DFT results

With MVS, we obtain for a (100) film of SrMgAg5 (about 7 Å thick) a calculated band gap of 0.0 eV.

With BEEF-vdW, we obtain for an AlZnBa₂(11-20) slab (space group R3m, rhombohedral) (4.5 Å thin film) (remark: doubtful) a density of states within about 0.2 eV of the Fermi energy of 1.231 states/eV per atom.

Calculations on Cs2RbMnO4 (space group Imm2) with MACE-MPA-0 (machine-learned potential) (remark: without LO-TO splitting) yield a highest Γ-point phonon frequency of 748 cm-1.

With r²SCAN, we obtain for a Sn₄Pd₂La₃(010) slab (space group C2/m, monoclinic) (4.7 Å thin film) a surface formation energy of 0.9 J/m^2.